DFT results

At the HSE06 level, a near-interface V_O at the 4H-SiC(11-20)/SiO2 interface (4.0 Å into the amorphous SiO2 from interface 2, at a site bonded to 2 Si) (remark: one site in one model; not converged with the cell's size; this method missed its lab check) shows a transition level above valence band of 4H-SiC (+2/0) of 0.75 eV, a transition level below conduction band of 4H-SiC (+2/0) of 2.39 eV, a transition level above valence band of amorphous SiO2 (+2/0) of 2.94 eV and a transition level below conduction band of amorphous SiO2 (+2/0) of 4.53 eV.